Computed values

Task: estimate the DFT (r2SCAN) result for an O atom (bonded to 3 In and 1 Ga; 2.71 Å from the defect) at interstitial H (charge -1; as a hydroxyl; nearest metals In at 2.4 Å, In at 2.5 Å, Ga at 2.8 Å, In at 2.9 Å and In at 3.0 Å) in amorphous In-Ga oxide (In:Ga = 1:1) (remark: such values missed their lab check; a learned potential made the glass; it may ionize in a larger cell; metals trap two of the electrons, and in HSE06 such forms are almost never as stable as charge +1; includes a lasting rearrangement of the glass; the sign means little, as η is near 1).
Answer: quadrupole coupling C_Q of ¹⁷O 3.00 MHz and field-gradient asymmetry η 0.96

Task: estimate the DFT (r2SCAN) result for an O atom (neighbours Ga at 1.88 Å (which has 4 O), Ga at 1.95 Å (4 O), Ga at 2.02 Å (4 O); 1.68 Å from the defect) at an O vacancy (charge +2; the missing O was bonded to 1 In and 2 Ga; nearest metals Ga at 1.9 Å, Ga at 2.0 Å, In at 2.4 Å, Ga at 3.3 Å and Ga at 3.5 Å) in amorphous InGaZnO$_{4}$ with a low mass density of 4.75 g cm⁻³ (remark: not checked against measurements; a learned potential made the glass; without the cell's charged background, about 0.2 eV higher per unit of positive charge; with the core hole its sign may differ).
Answer: initial-state O 1s binding-energy shift (relative to its element's mean in the defect-free film) 1.07 eV and initial-state O 1s binding-energy shift (relative to the same atom without the defect) 1.08 eV

Task: estimate the r2SCAN with semicore states result for an O atom (bonded to 1 In, 2 Ga and 1 Zn at 1.83 to 2.25 Å) in amorphous 2:1:1 indium-gallium-zinc oxide (quenched sample no. 6, free of defects) (remark: such values missed their lab check; a learned potential made the glass).
Answer: quadrupole coupling C_Q of ¹⁷O 3.60 MHz

Q: What does HSE06-D3//r2SCAN+rVV10 give for ZnEt2 adsorbed on fluorinated monoclinic HfO2(001), with 7.6 bridging F per nm² (molecular adsorbate, areal density 0.95 nm⁻²) (remark: not checked against measurements; one of several forms of this termination; the surface is metastable, as it has a lower form)?
A: The adsorption energy (negative if bound) is -1.29 eV.

Task: estimate the DFT (r2SCAN) result for L10 TiAl(111) roughened by a half-monolayer strip of its own atoms between two straight steps (distance between step edges ≈ 14.8 Å, surface repeat unit of 83 Å²) (remark: not checked against measurements; a lower electronic state was found but not used).
Answer: fraction of reflected electrons that keep their in-plane wavevector 0.37 and fraction of electrons reflected into another band 0.05

Q: What does RPBE//rev-vdW-DF2 give for the reaction SiH$_{4}$* + I* → SiH$_{3}$* + HI* on Si-terminated tetragonal MoSi$_{2}$(112) (remark: not checked against measurements)?
A: The reaction energy (each species adsorbed separately) is 0.73 eV.

Q: What does detailed balance with unit sticking on rev-vdW-DF2 give for CH$_{3}$NH$_{2}$ adsorbed at the Ru/Si-terminated (110) face of CsCl-type RuSi (remark: this method missed its lab check on binding energies)?
A: The log10 of the desorption rate constant in s⁻¹ (200 °C) is 5.3, the log10 of the desorption rate constant in s⁻¹ (300 °C) is 7.3 and the log10 of the desorption rate constant in s⁻¹ (400 °C) is 8.6.

Q: What does PBEsol + Boltzmann transport with electron-phonon scattering give for Li$_{2}$IrGa (F$\bar{4}$3m) (remark: the same calculation in r2SCAN missed its lab check)?
A: The phonon-limited resistivity at 295 K is 6.57 μΩ cm and the electron mean free path at 295 K, as ρλ over the phonon-limited resistivity is 15.3 nm.